Simulation summary

r2SCAN+D3(BJ) run on InMgRu in No. 38, biaxial ε_∥ = -2.4%, (001) plane (remark: doubtful: the average over energy may be far from the value at the Fermi level itself, and can even change the other way) finished: mean density of states in a window of roughly ±0.2 eV centred on E_F = 0.364 states/eV per atom